Calculated properties

## AlCl3 on the (101) surface of α-cristobalite SiO2 carrying 4.9 OCH3 groups per nm², coverage 0.61 per nm², reacted: split into AlCl2 (on O) and CH3Cl (with CH3 from the surface, unbound), 1 Al-Cl bond opened
RPBE-D3//r²SCAN+rVV10 results
remark: not checked against measurements; counts from the monomer, though the vapour can be largely dimers; other products may be lower
reactive adsorption energy from the gas (negative if exothermic): -1.41 eV

## SiCl<sub>4</sub>/AlN(0001) with NH<sub>2</sub> and NH<sub>3</sub> on the top-layer Al atoms in a 3:1 ratio, coverage 1.00 per nm², reacted: split into SiNH2Cl3 (with NH2 from the surface, unbound) and Cl (on Al), 1 Si-Cl bond opened
rev-vdW-DF2//r²SCAN+rVV10 results
remark: not checked against measurements; the slab has an unscreened polarization field; other products may be lower
reactive adsorption energy from the gas (negative if exothermic): -1.27 eV

## XeF2 adsorbed on Si(100)-(2×1), with one OH and one H on each dimer, and every OH on the same side of the row, coverage 0.85 per nm², reacted: split into Xe (unbound) and 2 × F (on Si), 2 Xe-F bonds opened
rev-vdW-DF2//r²SCAN+rVV10 results
remark: not checked against measurements; other products may be lower
reactive adsorption energy from the gas (negative if exothermic): -6.66 eV

## Si2H6 adsorbed on a free monolayer of MoS2, with one top S in 16 missing, coverage 0.72 per nm², reacted: split into SiH2 (on Mo) and SiH4 (unbound), 1 Si-H and 1 Si-Si bonds opened and 1 Si-H bond formed
RPBE-D3//r²SCAN+rVV10 results
remark: not checked against measurements; other products may be lower
reactive adsorption energy from the gas (negative if exothermic): -1.09 eV

## O<sub>3</sub> on mono-Cl-terminated Ge(100)-(2×1), both dimer atoms carrying one Cl each, coverage 0.78 per nm², reacted: split into 3 × O (on Ge), 2 O-O bonds opened
HSE06-D3//r²SCAN+rVV10 results
remark: not checked against measurements; other products may be lower
reactive adsorption energy from the gas (negative if exothermic): -8.30 eV

## H2 adsorbed on bare θ-TaN(0001), ending in Ta, coverage 1.12 per nm², reacted: split into 2 × H (on Ta), 1 H-H bond opened
rev-vdW-DF2 results
remark: the same calculation in r2SCAN+rVV10 missed its lab check; the surface is metastable, as it has a lower form
reactive adsorption energy from the gas (negative if exothermic): -2.59 eV

## AlMe3 adsorbed on the bare (110) surface of RuO<sub>2</sub>, coverage 0.85 per nm², reacted: split into AlCH3 (on O and Ru) and C2H6 (unbound), 2 Al-C bonds opened and 1 C-C bond formed
rev-vdW-DF2 results
remark: the same calculation in r2SCAN+rVV10 missed its lab check; counts from the monomer, though the vapour can be largely dimers; other products may be lower
reactive adsorption energy from the gas (negative if exothermic): -4.16 eV

## HI adsorbed on the Ru(0001)(2×2)-O surface with O in hcp hollows at 1/4 ML, coverage 0.99 per nm², reacted: split into I (on Ru) and H (on Ru), 1 I-H bond opened
rev-vdW-DF2 results
remark: not checked against measurements; other products may be lower
reactive adsorption energy from the gas (negative if exothermic): -2.18 eV

## XeF<sub>2</sub> adsorbate on chlorinated P2_1/c HfO<sub>2</sub>(-111), 2.3 terminal and 6.9 bridging Cl nm⁻², coverage 0.76 per nm², reacted: split into Xe (unbound) and 2 × F (on Hf), 2 Xe-F bonds opened
HSE06-D3//r²SCAN+rVV10 results
remark: not checked against measurements; other products may be lower
reactive adsorption energy from the gas (negative if exothermic): -3.32 eV

## Hf(NMe2)4 adsorbed on 4H-SiC(0001), with one OH on each top Si atom, coverage 1.02 per nm², reacted: HfC8H25N4 (with H from the surface, on O)
RPBE-D3//r²SCAN+rVV10 results
remark: not checked against measurements; an idealized termination; other products may be lower
reactive adsorption energy from the gas (negative if exothermic): -1.35 eV

## XeF<sub>2</sub> on unpassivated, bare Ir(111), coverage 0.98 per nm², reacted: split into Xe (on Ir) and 2 × F (on Ir), 2 Xe-F bonds opened
r²SCAN+rVV10 results
remark: this method missed its lab check
reactive adsorption energy from the gas (negative if exothermic): -4.11 eV

## SiMe3Cl adsorbed on bare Rh(111), coverage 1.01 per nm², reacted: split into SiC2H6 (on Rh), CH3 (on Rh) and Cl (on Rh), 1 Si-C and 1 Si-Cl bonds opened
r²SCAN+rVV10 results
remark: this method missed its lab check; other products may be lower
reactive adsorption energy from the gas (negative if exothermic): -2.03 eV

## InMe3 adsorbed on bare bixbyite In2O3(111), coverage 0.56 per nm², reacted: split into InC2H6 (on O) and CH3 (on O), 1 In-C bond opened
RPBE-D3//r²SCAN+rVV10 results
remark: not checked against measurements; electrons probably enter the slab's conduction band, so it's sensitive to the cell and method; other products may be lower
reactive adsorption energy from the gas (negative if exothermic): -2.08 eV

## SiMe3(NHSiMe3) adsorbed on bare monoclinic WO3(001), coverage 0.92 per nm², reacted: split into Si2C5H16N (on O) and CH3O (with O from the surface, unbound), 1 Si-C bond opened
r²SCAN+rVV10 results
remark: not checked against measurements; electrons probably enter the slab's conduction band, so it's sensitive to the cell and method; other products may be lower
reactive adsorption energy from the gas (negative if exothermic): -1.48 eV

## HexSH adsorbed on W(110), with half a layer of O in threefold hollows (2×1), coverage 0.88 per nm², reacted: split into C6H13S (on W) and H (on W), 1 S-H bond opened
r²SCAN+rVV10 results
remark: not checked against measurements; other products may be lower
reactive adsorption energy from the gas (negative if exothermic): -2.98 eV

## tBuNH2 adsorbed on hydroxylated anatase TiO2(001), with 4.7 terminal OH per nm², coverage 0.78 per nm², reacted: C4H12N (with H from the surface, unbound)
HSE06-D3//r²SCAN+rVV10 results
remark: not checked against measurements; the real surface's reconstruction is left out; other products may be lower
reactive adsorption energy from the gas (negative if exothermic): -1.41 eV

## SiH<sub>4</sub> on the bare (10-10) surface of wurtzite ZnO, coverage 0.75 per nm², reacted: split into SiH3 (on O) and H (on Zn), 1 Si-H bond opened
RPBE-D3//r²SCAN+rVV10 results
remark: not checked against measurements; other products may be lower
reactive adsorption energy from the gas (negative if exothermic): -1.57 eV

## AlMe3 adsorbed on Si0.5Ge0.5(100), with OH on each dimer's Si and H on its Ge, on alternate sides of the row, coverage 0.82 per nm², reacted: split into AlC2H7O (with OH from the surface, unbound) and CH3 (on Si), 1 Al-C bond opened
ωB97M-V//r²SCAN+rVV10 results
remark: not checked against measurements; one random arrangement of the alloy; counts from the monomer, though the vapour can be largely dimers; other products may be lower
reactive adsorption energy from the gas (negative if exothermic): -1.63 eV

## CO adsorbate on hydroxylated rutile SnO<sub>2</sub>(110) with surface densities of 4.7 nm⁻² terminal OH and 4.7 nm⁻² bridging OH, coverage 0.78 per nm², reacted: CO2 (with O from the surface, unbound)
rev-vdW-DF2//r²SCAN+rVV10 results
remark: not checked against measurements; electrons probably enter the slab's conduction band, so it's sensitive to the cell and method; depends on the slab's thickness; other products may be lower
reactive adsorption energy from the gas (negative if exothermic): -0.50 eV

## SiH2(NHtBu)2 adsorbed on TiN(111), with a full layer of O in the places of the next N, coverage 0.68 per nm², reacted: its Si on 1 O, rearranged, and in the adsorbate 1 Si-H bond opened and 1 N-H bond formed
r²SCAN+rVV10 results
remark: not checked against measurements; an idealized termination; other products may be lower
reactive adsorption energy from the gas (negative if exothermic): -2.54 eV

## CF<sub>2</sub> on unpassivated NiAl(110), coverage 1.08 per nm², reacted: split into CF (on Al and Ni) and F (on Al), 1 C-F bond opened
vdW-DF2 results
remark: the same calculation in r2SCAN+rVV10 missed its lab check; other products may be lower
reactive adsorption energy from the gas (negative if exothermic): -3.01 eV

## ethanethiol adsorbed on clean RuAl(110), coverage 1.00 per nm², reacted: split into C2H5S (on Ru) and H (on Ru), 1 S-H bond opened
rev-vdW-DF2 results
remark: the same calculation in r2SCAN+rVV10 missed its lab check; other products may be lower
reactive adsorption energy from the gas (negative if exothermic): -2.86 eV

## CO<sub>2</sub> adsorbed on OH-terminated amorphous Al<sub>2</sub>O<sub>3</sub> (7.2 OH nm⁻²), coverage 0.90 per nm², reacted: CHO3 (with OH from the surface, on Al)
rev-vdW-DF2//r²SCAN+rVV10 results
remark: not checked against measurements; one small patch, and a learned potential made the glass; the surface is metastable, as it has a lower form; other products may be lower
reactive adsorption energy from the gas (negative if exothermic): -0.61 eV

## O<sub>3</sub> on unpassivated InP(110), coverage 0.68 per nm², reacted: split into 3 × O (on In and P), 2 O-O bonds opened
ωB97M-V//r²SCAN+rVV10 results
remark: the same calculation in r2SCAN+rVV10 missed its lab check; other products may be lower
reactive adsorption energy from the gas (negative if exothermic): -10.48 eV

## TiCl<sub>4</sub>/C54-TiSi<sub>2</sub>(001), clean surface, coverage 0.64 per nm², reacted: split into TiCl3 (on Si and Ti) and Cl (on Ti), 1 Ti-Cl bond opened
r²SCAN+rVV10 results
remark: not checked against measurements; the thin slab distorts; the surface is metastable, as it has a lower form
reactive adsorption energy from the gas (negative if exothermic): -4.43 eV

## Ti(NMe2)4 adsorbed on bare amorphous InGaZnO4, coverage 0.86 per nm², reacted: split into TiC6H18N3 (on O and Zn) and C2H6N (on Ga), 1 Ti-N bond opened
HSE06-D3//r²SCAN+rVV10 results
remark: not checked against measurements; one small patch, and a learned potential made the glass; other products may be lower
reactive adsorption energy from the gas (negative if exothermic): -3.97 eV

## adsorbed H<sub>2</sub>Se on clean CoSi<sub>2</sub>(111) with a Si–Co–Si triple layer as the outermost layer, coverage 0.91 per nm², reacted: split into SeH (on Co and Si) and H (on Co), 1 Se-H bond opened
rev-vdW-DF2 results
remark: not checked against measurements; other products may be lower
reactive adsorption energy from the gas (negative if exothermic): -1.91 eV

## HBr on unpassivated, bare Ti(0001), coverage 0.84 per nm², reacted: split into Br (on Ti) and H (on Ti), 1 Br-H bond opened
RPBE results
remark: the same calculation in r2SCAN+rVV10 missed its lab check; the slab's magnetism is unchecked; other products may be lower
reactive adsorption energy from the gas (negative if exothermic): -3.45 eV

## HCl adsorbed on zinc-blende ZnS(110), with one H2S for each top Zn, a third of them split into SH and H, coverage 0.82 per nm², reacted: split into Cl (on Zn) and H (on S), 1 Cl-H bond opened
RPBE-D3//r²SCAN+rVV10 results
remark: not checked against measurements; the surface is metastable, as it has a lower form; other products may be lower
reactive adsorption energy from the gas (negative if exothermic): -0.46 eV

## SiHCl<sub>3</sub> on the bare Y<sub>2</sub>O<sub>3</sub>(111) surface, bixbyite structure, coverage 0.52 per nm², reacted: split into SiHCl2 (on O) and Cl (on Y), 1 Si-Cl bond opened
ωB97M-V//r²SCAN+rVV10 results
remark: not checked against measurements; other products may be lower
reactive adsorption energy from the gas (negative if exothermic): -4.21 eV

## adsorbed HfI<sub>4</sub> on a bare α-MoO<sub>3</sub> (010) surface, coverage 0.77 per nm², reacted: its Hf on 2 O, 1 of its I on 1 O, rearranged, and in the adsorbate 1 I-I bond formed
r²SCAN+rVV10 results
remark: not checked against measurements; electrons probably enter the slab's conduction band, so it's sensitive to the cell and method; other products may be lower
reactive adsorption energy from the gas (negative if exothermic): -0.67 eV

## adsorption of SiCl<sub>4</sub> on bare hexagonal La<sub>2</sub>O<sub>3</sub>(0001), coverage 0.83 per nm², reacted: split into SiCl3 (on La and O) and Cl (on La), 1 Si-Cl bond opened
HSE06-D3//r²SCAN+rVV10 results
remark: not checked against measurements; other products may be lower
reactive adsorption energy from the gas (negative if exothermic): -3.23 eV